DFT results

Within r2SCAN+rVV10 with HSE06 band edges, a film of Na (110) on Zr-terminated orthorhombic perovskite-type CaZrO<sub>3</sub> (010) is found to have an electron Schottky barrier of 0.68 eV. Within r2SCAN with HSE06 band edges, GaN (0001) contacted by ZrB<sub>12</sub> (remark: this method failed its lab check) is found to have an electron Schottky barrier of 1.50 eV and a hole Schottky barrier of 1.66 eV. Rh on CdZnTe2(001) was studied in r2SCAN with HSE06 band edges (remark: this method failed a lab check: a barrier's change between two contacts on one III–V crystal; this method failed a lab check: a barrier's change between two nitrides or other such compounds on Si or Ge), where its electron Schottky barrier equals 0.89 eV and its hole Schottky barrier equals 0.59 eV. K(110) on SiC(10−10) (4H structure) was studied in r2SCAN+rVV10 with HSE06 band edges, where its electron Schottky barrier equals 1.57 eV. Within r2SCAN+rVV10 with HSE06 band edges, a film of Sn (100) on molybdite-type MoO<sub>3</sub> (100) is found to have an electron Schottky barrier of 0.40 eV. Within r2SCAN with HSE06 band edges, InAlP<sub>2</sub> (110) contacted by Y (remark: this method failed a lab check: a barrier's change between two contacts on one III–V crystal; this method failed a lab check: a barrier's change between two nitrides or other such compounds on Si or Ge) is found to have an electron Schottky barrier of 1.02 eV and a hole Schottky barrier of 1.22 eV. Within r2SCAN with HSE06 band edges, 3C-SiC (001) contacted by LaSi (remark: this method failed its lab check) is found to have an electron Schottky barrier of 0.37 eV and a hole Schottky barrier of 1.85 eV. Mo(110) on Mg2SiO4(100) (olivine structure) was studied in r2SCAN+rVV10 with HSE06 band edges, where its electron Schottky barrier equals 2.77 eV. Within r2SCAN with HSE06 band edges, WIr on AlN(0001) (remark: this method failed its lab check) is found to have an electron Schottky barrier of 3.00 eV and a hole Schottky barrier of 2.60 eV. Within r2SCAN with HSE06 band edges, Si (110) contacted by YSi, with As segregation (remark: this method failed its lab check) is found to have an electron Schottky barrier of 0.45 eV and a hole Schottky barrier of 0.67 eV. Within r2SCAN with HSE06 band edges, GaN (0001) contacted by Nb (remark: this method failed its lab check) is found to have an electron Schottky barrier of -0.04 eV and a hole Schottky barrier of 3.19 eV. In experiments on Nb on GaN, the Schottky barrier for electrons is 0.63 eV (n-type, ideality factor 1.5). GaN (0001) contacted by TiRh<sub>3</sub> was studied in r2SCAN with HSE06 band edges (remark: this method failed its lab check), where its electron Schottky barrier equals 0.99 eV and its hole Schottky barrier equals 2.16 eV. Within r2SCAN+rVV10 with HSE06 band edges, a film of Au (111) on Ca-terminated orthorhombic perovskite-type CaZrO<sub>3</sub> (010) is found to have an electron Schottky barrier of 2.94 eV. TiH2 on InAlP2(001) was studied in r2SCAN with HSE06 band edges (remark: this method failed its lab check), where its electron Schottky barrier equals 0.90 eV and its hole Schottky barrier equals 1.33 eV. Within r2SCAN+rVV10 with HSE06 band edges, Fm-3m NiSi2(111) on Fm-3m RbBr(100) (remark: this method failed a lab check: a barrier's change between two metals on one substrate) is found to have an electron Schottky barrier of 3.06 eV and a hole Schottky barrier of 2.30 eV. 6H-SiC (0001) contacted by LaCu<sub>2</sub> was studied in r2SCAN with HSE06 band edges (remark: this method failed its lab check), where its electron Schottky barrier equals 1.11 eV and its hole Schottky barrier equals 1.80 eV.